crystal & system & theory & remark & result \\
\hline
gaseous ZrCl3(dmp) & name: trichloro(3-dimethylaminopropyl)zirconium & G0W0@ωB97X-D3(BJ)//ωB97X-D3(BJ) & not checked against measurements & binding energy of occupied level 25 (counted from the highest, with levels of like energy grouped) 37.6 eV \\
gaseous InMe(hfac) & name: (hexafluoroacetylacetonato)(methyl)indium & G0W0@ωB97X-D3(BJ)//ωB97X-D3(BJ) & not checked against measurements & binding energy of occupied level 25 (counted from the highest, with levels of like energy grouped) 22.1 eV; binding energy of occupied level 26 (counted from the highest, with levels of like energy grouped) 23.9 eV; binding energy of occupied level 27 (counted from the highest, with levels of like energy grouped) 24.6 eV; binding energy of occupied level 28 (counted from the highest, with levels of like energy grouped) 24.6 eV; binding energy of occupied level 29 (counted from the highest, with levels of like energy grouped) 25.0 eV; binding energy of occupied level 30 (counted from the highest, with levels of like energy grouped) 25.7 eV \\
gaseous RhCp(cod) & name: (1,5-cyclooctadiene)(cyclopentadienyl)rhodium & G0W0@ωB97X-D3(BJ)//ωB97X-D3(BJ) & not checked against measurements & binding energy of occupied level 25 (counted from the highest, with levels of like energy grouped) 21.8 eV; binding energy of occupied level 26 (counted from the highest, with levels of like energy grouped) 22.3 eV; binding energy of occupied level 27 (counted from the highest, with levels of like energy grouped) 24.0 eV; binding energy of occupied level 28 (counted from the highest, with levels of like energy grouped) 25.6 eV; binding energy of occupied level 29 (counted from the highest, with levels of like energy grouped) 26.8 eV \\
gaseous WCl5(OMe2) & name: pentachloro(dimethyl ether)tungsten & G0W0@ωB97X-D3(BJ)//ωB97X-D3(BJ) & not checked against measurements & binding energy of occupied level 25 (counted from the highest, with levels of like energy grouped) 25.3 eV; binding energy of occupied level 26 (counted from the highest, with levels of like energy grouped) 33.7 eV \\
gaseous W(CO)4(NMe3) & name: tetracarbonyl(trimethylamine)tungsten & G0W0@ωB97X-D3(BJ)//ωB97X-D3(BJ) & not checked against measurements & binding energy of occupied level 25 (counted from the highest, with levels of like energy grouped) 32.8 eV; binding energy of occupied level 26 (counted from the highest, with levels of like energy grouped) 33.7 eV \\
gaseous InMe(NiPr2) & name: (diisopropylamido)(methyl)indium & G0W0@ωB97X-D3(BJ)//ωB97X-D3(BJ) & not checked against measurements & binding energy of occupied level 25 (counted from the highest, with levels of like energy grouped) 24.8 eV; binding energy of occupied level 26 (counted from the highest, with levels of like energy grouped) 27.0 eV \\
gaseous Mn(iPr-amd)2 & name: bis(N,N'-diisopropylacetamidinato)manganese & G0W0@ωB97X-D3(BJ)//ωB97X-D3(BJ) & not checked against measurements & binding energy of occupied level 25 (counted from the highest, with levels of like energy grouped) 14.1 eV; binding energy of occupied level 26 (counted from the highest, with levels of like energy grouped) 14.4 eV; binding energy of occupied level 27 (counted from the highest, with levels of like energy grouped) 15.0 eV; binding energy of occupied level 28 (counted from the highest, with levels of like energy grouped) 15.7 eV; binding energy of occupied level 29 (counted from the highest, with levels of like energy grouped) 16.4 eV; binding energy of occupied level 30 (counted from the highest, with levels of like energy grouped) 17.0 eV \\